{"formula": "splitting of CHCHCCH* into co-products C2H2* and CHC* on the (110) face of molybdenum", "xc": "harmonic transition-state theory on optB88-vdW//rev-vdW-DF2", "remark": "the same calculation in rev-vdW-DF2 missed its lab check on barriers", "log10 of the forward rate constant in s⁻¹ at 200 °C": 8.4, "log10 of the forward rate constant in s⁻¹ at 300 °C": 9.2, "log10 of the forward rate constant in s⁻¹ at 400 °C": 9.8, "common logarithm of the rate constant of the back reaction in s⁻¹ per site, at 300 °C and unit coverages": 0.6}
{"formula": "transition state of the gas-phase oxidative addition WCp2 + H2 → WH2Cp2", "case": "triplet pathway", "xc": "ωB97X-D3(BJ)", "breaking H–H bond length [Å]": 0.86, "breaking H···H Mayer bond order": 0.62, "W-H distance (shorter forming bond) [Å]": 1.94, "W-H Mayer bond order (shorter forming bond)": 0.33, "W-H distance (longer forming bond) [Å]": 1.95, "W-H Mayer bond order (longer forming bond)": 0.33}
{"formula": "Ga vacancy near the interface of Al2O3 on GaN(0001)", "case": "4.2 Å deep in GaN from interface 2, the N-polar (000-1) face of GaN in contact with Al2O3, 4-fold N coordinated", "xc": "HISS", "remark": "one site in one model; shallow levels aren't counted; the defect moves or rebonds away from this site; includes a wider rearrangement of the stack", "preferred charge state in the p-type limit (Fermi level at the GaN VBM) [e]": 4, "thermodynamically stable charge state at E_F = E_CBM in GaN [e]": -3}
{"formula": "amorphous Si2N2O", "case": "reaction Si-N + NH3 → Si-NH2 + H-N of one molecule with one Si-N bond, at one 1.76 Å bond picked for a low transition state, with the attacked Si bonded to 2 O and 2 N, and the leaving N to 3 Si at angles of 116° and 130° to the bond", "xc": "transition-state theory on r²SCAN+rVV10", "remark": "not checked against measurements; a learned potential made the glass; rough, as the saddle's unstable mode wasn't resolved; no tunnelling or back reaction", "log₁₀ A (pre-exponential factor A in s⁻¹, with zero-point correction, 25 °C)": 13.6, "log10(k/s⁻¹) at 400 °C, with the molecule already next to the bond": 9.0, "log10 of the reaction rate per bond in s⁻¹ at 400 °C, in equilibrium with the gas at 1 bar": 0.6, "log₁₀ A (pre-exponential factor A in s⁻¹, with zero-point correction, 400 °C)": 13.3, "log10(k/s⁻¹) at 900 °C, with the molecule already next to the bond": 10.7, "log10 of the reaction rate per bond in s⁻¹ at 900 °C, in equilibrium with the gas at 1 bar": 2.3}
{"formula": "pristine platinum (111) surface", "case": "one impact of a neutral 14.3 eV Xe atom, projectile launched 45° from the normal, aimed to miss one top-layer platinum atom by 1.17 Å and another by 1.94 Å, 0 K substrate", "xc": "r²SCAN molecular dynamics", "remark": "not checked against measurements; one trajectory, not a mean", "reflected Xe kinetic energy [eV]": 7.40, "E_out/E_in for reflected Xe [%]": 51.7, "outgoing angle of the reflected xenon atom with respect to the surface normal [degrees]": 59, "scattering angle θ of reflected xenon (from the direction of incidence) [degrees]": 78}
{"formula": "amorphous-phase CaMgSi2O6", "case": "reaction Mg-O + H2O → Mg-OH + H-O of one molecule with one Mg-O bond, at one 2.02 Å bond picked for a low transition state and for a low product, with the attacked Mg bonded to 5 O, and the leaving O to 1 Si, 1 Mg and 1 Ca at angles of 88° and 118° to the bond", "xc": "r²SCAN+rVV10", "remark": "not checked against measurements; a learned potential made the glass; other bonds change too; the search is unsure in glasses with a metal; includes a lasting rearrangement of the glass", "energy of the unreacted molecule adjacent to the bond vs. the isolated molecule and guest-free glass [eV]": -1.28}
{"formula": "Ge-I", "case": "Ru at an interstitial site, using elemental reference phases for the atomic chemical potentials", "xc": "rev-vdW-DF2 with HSE06 band edges", "remark": "an unsure finite-size correction; a lower state may be missing; not checked against measurements", "defect formation energy at mid-gap [eV]": 3.06, "thermodynamically stable charge state at E_F = E_VBM + E_g/2 [e]": -1}
{"formula": "gaseous trimethylphosphine (PMe3)", "case": "P atom (bonded to 3 C), single molecule in vacuum", "xc": "HSE06 ΔSCF on r²SCAN+rVV10 geometries", "P 2p3/2 binding energy (referenced to the vacuum level, calibrated to one measured line) [eV]": 135.87, "P 2p3/2 chemical shift referenced to the phosphorus atom bonded to 3 H in the free PH3 molecule [eV]": -1.17}
{"formula": "the aqueous equilibrium [Cu(H2O)6]²⁺ + C7H3NO4²⁻ ⇌ [Cu(C7H3NO4)(H2O)2] + 4 H2O", "case": "ligand, in any protonation state: dipicolinate", "xc": "r²SCAN-D4/SMD//B3LYP-D4 with no outer waters", "remark": "the same calculation in ωB97M-V/SMD missed its lab check; the method's mean absolute error on like measurements is 8.8 log units", "log K for binding at 25 °C": 28.3}
{"formula": "Zr–Pt pair (neutral atoms, isolated)", "case": "lowest-energy state found, ratio of the interatomic potential to the unscreened nuclear repulsion", "xc": "scalar-relativistic r²SCAN", "remark": "not checked against measurements", "screening function Φ(R = 0.8 Å)": 0.0118, "screening function Φ(R = 0.9 Å)": 0.00790, "screening function Φ(R = 1 Å)": 0.00529}
{"formula": "monoclinic (P21/c) ZrO2 with Ge on 3.12% of the cation sites and uncompensated vacancies on 3.12% of the O sites", "case": "stress-free, one quasi-random Zr31GeO62 cell", "xc": "HSE06 on r²SCAN+rVV10 geometries", "remark": "not checked against measurements", "HOMO offset relative to the polar orthorhombic Pca2_1 phase, with levels aligned at the anions [eV]": 0.59, "anion-aligned conduction band edge, with the polar Pca21 phase's conduction band edge as zero [eV]": 0.06}
{"formula": "dissociation of adsorbed Ru(CH2CHCH2)2 into adsorbed Ru(CH2CHCH2)(CH2CCH2) and H on Ru(0001)", "xc": "r²SCAN+rVV10//rev-vdW-DF2", "remark": "this method puts whole depositions too far uphill", "reaction energy E_rxn, non-interacting separate adsorbates [eV]": -0.44}
{"formula": "a-InGaZnO (In:Ga:Zn = 2:1:1)", "case": "Zn atom (bonded to 4 O; 3.92 Å from the defect) at interstitial H (charge -1; as H on metal; nearest metals Ga at 1.6 Å, In at 2.1 Å, Ga at 2.9 Å, Ga at 3.3 Å and Ga at 3.7 Å)", "xc": "r²SCAN", "remark": "not checked against measurements; a learned potential made the glass; usually not the lowest form at this charge; includes a lasting rearrangement of the glass; without the cell's charged background, about 0.2 eV higher per unit of positive charge; with the core hole its sign may differ", "Zn 1s XPS binding energy shift (initial-state approximation) referenced to the mean of all Zn sites in the defect-free film [eV]": -0.12, "Zn 1s binding energy shift in the initial-state approximation, relative to the same atom without the defect [eV]": 0.00}
{"formula": "P substituting for Ru at the coincidence interface of RuAl(110) with Si-terminated 3C-SiC(111)", "case": "one solute atom per 1.64 nm², matched at 13:20 surface cells, rotated by 16.1°, SiC strained by 0.8% and -1.3%", "xc": "PBEsol", "remark": "the same calculation in r2SCAN missed its lab check; an idealized interface, with no sites tried inside the SiC; includes a transfer of charge that parted faces wouldn't have", "change in ideal work of separation per segregant atom, Rice-Wang thermodynamic model, segregant on the SiC fracture surface (negative if embrittling) [eV]": -1.73}
{"formula": "clean Mo(110) surface versus an a-SiO2 surface with 4.1 OH groups per nm²", "case": "initial uptake of MoCl5 after the inhibitor acetylacetone (enol) (100 Pa; a full layer wherever it stays), precursor partial pressure 10 Pa", "xc": "transition-state theory on r²SCAN+rVV10 (no better than guessing on published processes)", "remark": "this method missed its lab check on sticking probabilities; first steps on ideal surfaces, not a film's selectivity; one patch of a glass that a learned potential made; the limits are for a further step that takes 1 s or no time; the slab has a lower form; this approach missed its lab check on selectivity; uptake on Mo(110) is rough; uptake on SiO2 may be too low", "lower estimate of log10 of the relative uptake rate, Mo(110) vs. SiO2, at T = 400 °C": -4.7, "lower estimate of log10 of the relative uptake rate, Mo(110) vs. SiO2, at T = 550 °C": -6.4, "upper limit of the log10 uptake-rate ratio Mo(110)/SiO2 at 400 °C": 1.8, "upper limit of the log10 uptake-rate ratio Mo(110)/SiO2 at 550 °C": 1.7}
{"formula": "gaseous GeCl(NH2)3⁺", "case": "doublet, cation of: triaminochlorogermane", "xc": "ωB97X-D3(BJ)", "maximum bond angle θ(N-Ge-N) [degrees]": 110}
{"formula": "adsorbate-free amorphous HfO2", "case": "butanethiol adsorbed, 1.19 nm² of surface per supercell", "xc": "transition-state theory on optB88-vdW//r²SCAN+rVV10", "remark": "not checked against measurements; one patch of a glass that a learned potential made", "activation energy for molecular desorption from the Arrhenius equation at 250 °C [eV]": 1.57, "log10 k_des (k_des in s⁻¹) for desorption of the intact molecule at 150 °C": -0.4, "log10 k_des (k_des in s⁻¹) for desorption of the intact molecule at 250 °C": 3.2, "log10 k_des (k_des in s⁻¹) for desorption of the intact molecule at 350 °C": 5.6, "log10 k_des (k_des in s⁻¹) for desorption of the intact molecule at 450 °C": 7.3}
{"formula": "a-InGaZnO (In:Ga:Zn = 1:1:2)", "case": "O atom (bonded to 1 Ga and 2 Zn; 3.41 Å from the defect) at an O vacancy holding one H (charge -1; as H on metal; the missing O was bonded to 2 In and 2 Zn; nearest metals Zn at 1.6 Å, In at 1.9 Å, Zn at 2.3 Å, In at 2.8 Å and Zn at 3.5 Å)", "xc": "LAK on r²SCAN geometries", "remark": "such values missed their lab check; a learned potential made the glass; metals trap two of the electrons, and in HSE06 such forms are almost never as stable as charge +1; the sign means little, as η is near 1", "C_Q(¹⁷O) [MHz]": -3.97}
{"formula": "ZnO", "sg": "P63mc, No. 186", "case": "γ-line for a rigid shift of 1/3[-12-10] on the (10-10) plane, 1.89 Å between the planes across the cut, 3% out-of-plane tensile strain, constant-stress enthalpy including the work term of the normal load", "xc": "r²SCAN", "remark": "not checked against measurements", "unstable stacking-fault energy, relaxed only along the normal [mJ/m²]": 1123, "normalised shear displacement at the peak of the γ-line, out-of-plane relaxation only": 0.5, "τ_max (relaxed only along the normal) [GPa]": 11.64}
{"formula": "Ca–Mo pair (neutral atoms, isolated)", "case": "for the lowest-energy unrestricted determinant found", "xc": "scalar-relativistic CCSD(T)", "remark": "unlike r2SCAN's", "net number of unpaired electrons at 1.3 Å": 2, "net number of unpaired electrons at 1.4 Å": 2, "net number of unpaired electrons at 1.5 Å": 2, "net number of unpaired electrons at 1.6 Å": 2, "net number of unpaired electrons at 2.4 Å": 6}
{"formula": "gas-phase reaction HfI4 + SiH(NH2)3 → HfHI3 + SiI(NH2)3", "case": "second reactant: a molecular model of a hydride on nitride; surface modeled: silicon nitride", "xc": "transition-state theory with Eckart tunneling on ωB97M-V//ωB97X-D3(BJ)", "remark": "not checked against measurements; in ωB97M-V at 300 °C it's limited by the products' separation, so only an upper bound; another of the model's groups binds in the highest saddle, which may lie too low; overstated, as the saddle lies below the reactants", "common logarithm of the high-pressure limiting rate coefficient in cm³ molecule⁻¹ s⁻¹ at 100 °C": -20.7, "common logarithm of the high-pressure limiting rate coefficient in cm³ molecule⁻¹ s⁻¹ at 200 °C": -17.9, "common logarithm of the high-pressure limiting rate coefficient in cm³ molecule⁻¹ s⁻¹ at 300 °C": -16.3, "common logarithm of the high-pressure limiting rate coefficient in cm³ molecule⁻¹ s⁻¹ at 400 °C": -15.7}
{"formula": "polar Pca2₁ ZrO2 containing Al on 6.25% of cation sites together with compensating O-site vacancies on 1.56% of O sites", "case": "single-domain (001) epitaxial film at -3% in-plane biaxial strain, single Zr30Al2O63 SQS, 1 ∥ long axis, 3 ∥ polarization defined relative to the fluorite phase", "xc": "LDA", "remark": "not checked against measurements", "elastic modulus C44 [GPa]": 73, "elastic modulus C55 [GPa]": 81, "elastic modulus C66 [GPa]": 126}
{"formula": "gas-phase reaction GaH2(nPr) → GaH3 + propene", "xc": "transition-state theory on r²SCAN-D4//PBE0-D3(BJ)", "remark": "not checked against measurements; the saddle lies below the separated products", "log10 of the high-pressure-limit unimolecular rate constant k∞ in s⁻¹ at 200 °C": 0.8, "log10 of the high-pressure-limit unimolecular rate constant k∞ in s⁻¹ at 300 °C": 2.9, "log10 of the high-pressure-limit unimolecular rate constant k∞ in s⁻¹ at 400 °C": 4.4}
{"formula": "LaYO3 perovskite", "case": "Pnma symmetry, zero-stress reference cell, pseudo-cubic basis c ≥ b ≥ a, single domain, fixed-cell response at 0 K", "xc": "LDA", "remark": "not checked against measurements", "ΔD/(ε_0 ΔE) along c between E = ±1 MV/cm": 60.3, "induced polarisation along the c axis at 1 MV/cm [μC cm⁻²]": 5.25, "ESD at 1 MV/cm along c [J/cm³]": 2.74}